First-principles data

Ag3 Cu7 (110) in P4mm (5.8 Å thick film) was studied in HSE06 (remark: doubtful), where its N(E) within ~0.2 eV of EF equals 0.208 states/eV per atom.

The (001) surface of SrMg4Ag2 in P42/mnm (11.4 Å film) was studied in HSE06 (remark: doubtful), where its N(E) within ~0.2 eV of EF equals 0.339 states/eV per atom.

Within HSE06, Al2 Cu3 Pd4 (10-11) in P-3m1 (9.9 Å thick film) (remark: doubtful) is found to have a N(E) within ~0.2 eV of EF of 0.298 states/eV per atom.

Within r2SCAN+SOC, the (10-10) surface of Ni2Cu7 in P-31m (3.7 Å film) is found to have a N(E) within ~0.2 eV of EF of 0.418 states/eV per atom, a largest local magnetic moment (spin contribution) of 0.600 μB and a maximum on-site orbital magnetic moment (absolute value) of 0.038 μB.

Within r²SCAN, Ca1 Ir1 P1 (001) in P2₁3 (12.3 Å thick film) is found to have a N(E) within ~0.2 eV of EF of 0.469 states/eV per atom.

Within PBEsol, Au1 Ba1 O2 (10-10) in R-3m (10.9 Å thick film) is found to have a N(E) within ~0.2 eV of EF of 1.487 states/eV per atom.

Al3 Ca2 (100) in Fdd2 (10.1 Å thick film) was studied in r²SCAN, where its N(E) within ~0.2 eV of EF equals 0.652 states/eV per atom.

Within r2SCAN-L, C1 Hf2 Mg1 in R-3m is found to have a N(E) within ~0.2 eV of EF of 0.463 states/eV per atom and a mean Fermi speed of 3.750 10⁵ m/s.